Computed values

Q: What does BLYP give for the Au2Pd6Zr (100) surface (space group C2/m) (16.8 Å thick)?
A: The D(E) averaged from about 0.2 eV below to about 0.2 eV above E_F is 0.491 states/eV per atom.

Q: What does GGA-PBEsol give for a neutral vacancy on the N sublattice (site 1 of 3) in AlGa2N3 (space group P-4m2) (supercell of 48 atoms) (remark: doubtful: the moment doesn't fit the electron count, so bands are partly filled on this k-mesh)?
A: The net spin magnetisation per cell is 0.852 μB and the maximum atom-resolved spin moment is 0.039 μB.

Q: What does PBEsol+DMFT give for Pd2SeS3 (space group Pc)?
A: The maximum dynamically screened moment of a d shell in the paramagnetic state is 0.000 μB and the largest instantaneous d-shell moment m_inst is 0.832 μB.

Q: What does r²SCAN give for the Pd2Ta (100) surface (space group Immm) (5.7 Å thick)?
A: The E_surf is 2.40 J m-2.